## a-Si3N4 surface bearing 4.3 NH2 groups and 4.3 NH groups per nm², reaction NH2* + OctPO3H2 → C8H18O3P* + NH3 (OctPO3H2 = octylphosphonic acid), 2.33 nm² slab cell, gas phase at 10 Pa
transition-state theory on ωB97M-V//r2SCAN+rVV10 results
remark: r2SCAN+rVV10 missed its lab check on sticking probabilities; its edge-sharing tetrahedra may be unusually reactive; one patch of a glass that a learned potential made; the slab has a lower form
log10 k_fwd (k_fwd in s⁻¹, adsorbed reactant) at 250 °C: 5.7

## clean (100) surface of TiN, reaction Mo(cht)(CO)3 → Mo(cht)(CO)2* + CO* (Mo(cht)(CO)3 = tricarbonyl(cycloheptatriene)molybdenum) at a full inhibitor layer of pyridine (bound by pyridine → C5H4N* + ½ H2; 4.5 per nm²), 1.78 nm² slab cell, gas phase at 10 Pa
transition-state theory on rev-vdW-DF2//r2SCAN+rVV10 results
remark: not checked against measurements; from a constrained structure, not a true saddle; its electronic state is in doubt; with estimated vibrations
log10 k_fwd (k_fwd in s⁻¹, adsorbed reactant) at 250 °C: -56.3

## Ru(0001) surface covered by a quarter monolayer of oxygen on hcp sites in a (2×2) pattern, reaction MoO2Cl2 → MoO2Cl* + Cl* at a full inhibitor layer of aniline (bound by aniline → C6H6N* + ½ H2; 4.0 per nm²), less one molecule per cell,, 1.76 nm² slab cell, gas phase at 10 Pa
transition-state theory on rev-vdW-DF2//r2SCAN+rVV10 results
remark: not checked against measurements; an upper limit; with estimated vibrations
decadic logarithm of the reaction probability per incident molecule at 400 °C: -0.6

## a-MoO3 with 4.1 OH/nm² (Mo native oxide model), reaction [C6H6N]* + Ru(EtCp)2 → EtCp* + [C6H6N]Ru(EtCp) (Ru(EtCp)2 = bis(ethylcyclopentadienyl)ruthenium) at a full inhibitor layer of aniline (bound by aniline + OH* → C6H6N* + H2O; 2.7 per nm²), A = 1.46 nm² per cell
optB88-vdW//r2SCAN+rVV10 results
remark: not checked against measurements; one patch of a glass that a learned potential made
reaction energy from the separated reactants to the adsorbed products: 0.59 eV
reaction energy including product desorption, relative to the separated reactants: 2.55 eV

## a-HfO2 (6.7 OH/nm²), reaction O-H* + HfCpCl3 → O-HfCl3* + CpH (HfCpCl3 = trichloro(cyclopentadienyl)hafnium) at a full inhibitor layer of (dimethylamino)trimethylsilane (bound by SiMe3(NMe2) + H* → SiC3H9* + C2H7N; 2.5 per nm²), 1.19 nm² slab cell, gas phase at 10 Pa
transition-state theory on r2SCAN+rVV10 results
remark: not checked against measurements; one patch of a glass that a learned potential made; with estimated vibrations
base-10 logarithm of the per-site net rate in s⁻¹ at 150 °C, assuming no competing reactions: -13.4
base-10 logarithm of the per-site net rate in s⁻¹ at 250 °C, assuming no competing reactions: -11.4
base-10 logarithm of the per-site net rate in s⁻¹ at 350 °C, assuming no competing reactions: -10.1

## a-SiO2 (4.1 OH/nm²), reaction Mo(MeCp)(CO)2(NO) → Mo(MeCp)(CO)(NO)* + CO (Mo(MeCp)(CO)2(NO) = dicarbonyl(methylcyclopentadienyl)(nitrosyl)molybdenum) at a full inhibitor layer of bis(dimethylamino)dimethylsilane (bound by SiMe2(NMe2)2 + H* → SiC4H12N* + C2H7N; 2.1 per nm²), less one molecule per cell,, 1.45 nm² slab cell, gas phase at 10 Pa
transition-state theory on rev-vdW-DF2//r2SCAN+rVV10 results
remark: not checked against measurements; one patch of a glass that a learned potential made; the reference layer relaxed to a lower form; the slab has a lower form; with estimated vibrations
log10 k_fwd (k_fwd in s⁻¹, adsorbed reactant) at 250 °C: -8.1

## bare (110) face of tungsten, reaction SiH2(NEt2)2 → SiH2(NEt2)* + NEt2* (SiH2(NEt2)2 = bis(diethylamino)silane) at a full inhibitor layer of butanethiol (bound by BuSH → C4H9S* + ½ H2; 6.1 per nm²), 1.48 nm² slab cell, gas phase at 10 Pa
transition-state theory on optB88-vdW//r2SCAN+rVV10 results
remark: not checked against measurements; from a constrained structure, not a true saddle; the final products' energy is unknown; the inhibitors move aside, over an unknown barrier; with estimated vibrations
base-10 logarithm of the per-site net rate in s⁻¹ at 150 °C, assuming no competing reactions: -107.9
base-10 logarithm of the per-site net rate in s⁻¹ at 250 °C, assuming no competing reactions: -87.8
base-10 logarithm of the per-site net rate in s⁻¹ at 350 °C, assuming no competing reactions: -74.1

## a-Ta2O5 (4.7 OH/nm²), reaction O-H* + Mo(MeCp)(CO)2(NO) → O-Mo(CO)2(NO)* + MeCpH (Mo(MeCp)(CO)2(NO) = dicarbonyl(methylcyclopentadienyl)(nitrosyl)molybdenum), 1.27 nm² slab cell, gas phase at 10 Pa
transition-state theory on HSE06-D3(BJ)//r2SCAN+rVV10 results
remark: r2SCAN+rVV10 missed its lab check on sticking probabilities; an upper limit; one patch of a glass that a learned potential made; the slab has a lower form
Arrhenius activation energy referenced to the adsorbed state at 250 °C: 1.30 eV
log10 k_fwd (k_fwd in s⁻¹, adsorbed reactant) at 250 °C: 0.7
decadic logarithm of the reaction probability per incident molecule at 250 °C: -4.6

## hydroxylated rutile SnO2(110), with 4.7 terminal OH and 4.7 bridging OH per nm², Mo(CO)6 adsorbed, A = 1.29 nm² per cell
transition-state theory on r2SCAN+rVV10 results
remark: not checked against measurements; sensitive to the slab's thickness
log10 of the first-order rate constant for molecular desorption in s⁻¹ at 150 °C: 12.6

## clean NiSi(010) facet (space group No. 62 in the Pnma setting, shortest lattice vector b), reaction Ru(EtCp)2 → Ru(EtCp)* + EtCp* (Ru(EtCp)2 = bis(ethylcyclopentadienyl)ruthenium), A = 1.13 nm² per cell
r2SCAN+rVV10 results
remark: this method missed its lab check on barriers; a higher saddle may lie on the way; crowded by its periodic images; the adsorbed molecule has a nearly broken bond; the slab has a lower form
Ea from the adsorbed state: 0.42 eV

## bare (111) face of copper, (cyclopentadienyl)trimethoxohafnium adsorbed on a full inhibitor layer of acetic acid (bound by AcOH → C2H3O2* + ½ H2; 6.7 per nm²), A = 1.48 nm² per cell
rev-vdW-DF2//r2SCAN+rVV10 results
remark: not checked against measurements
energy of molecular adsorption, with negative values meaning bound: -0.38 eV

## bare Pt(111), H2O adsorbed on a full inhibitor layer of pyridine (bound by pyridine → C5H4N* + ½ H2; 4.2 per nm²), 1.67 nm² cell
r2SCAN+rVV10 results
change in the cell's dipole moment on adsorption (positive if its positive end points outward): -0.36 e Å
work function change upon adsorption: 0.39 eV
zero-point vibrational energy correction to E_ads: 0.06 eV
ΔS_ads (harmonic, 250 °C, 1 bar): -115 J/(mol K)

## disordered RuO2 layer on Ru(0001), with 3.8 OH per nm² (a model of ruthenium's native oxide), reaction Ru(EtCp)2 → C14H17Ru* + H* (by C-H scission, on the surface's metal atoms; Ru(EtCp)2 = bis(ethylcyclopentadienyl)ruthenium) at a full inhibitor layer of (dimethylamino)trimethylsilane (bound by SiMe3(NMe2) + H* → SiC3H9* + C2H7N; 2.5 per nm²), less one molecule per cell,, A = 1.57 nm² per cell
rev-vdW-DF2//r2SCAN+rVV10 results
remark: not checked against measurements; from a constrained structure, not a true saddle; its electronic state is in doubt; one patch of a glass that a learned potential made
change in transition-state energy on inhibition, inhibited minus uninhibited, most favourable site on each surface: 0.37 eV

## Si(100)-(2×1), with one Cl on each dimer atom, reaction Ru(tmm)(CO)3 → Ru(tmm)(CO)2* + CO (Ru(tmm)(CO)3 = tricarbonyl(trimethylenemethane)ruthenium), 1.18 nm² cell, gas at 10 Pa
transition-state theory on r2SCAN+rVV10 results
remark: this method missed its lab check on sticking probabilities
base-10 logarithm of the per-site net rate in s⁻¹ at 150 °C, assuming no competing reactions: -17.7
base-10 logarithm of the per-site net rate in s⁻¹ at 250 °C, assuming no competing reactions: -14.1
base-10 logarithm of the per-site net rate in s⁻¹ at 350 °C, assuming no competing reactions: -11.6
base-10 logarithm of the per-site net rate in s⁻¹ at 450 °C, assuming no competing reactions: -9.8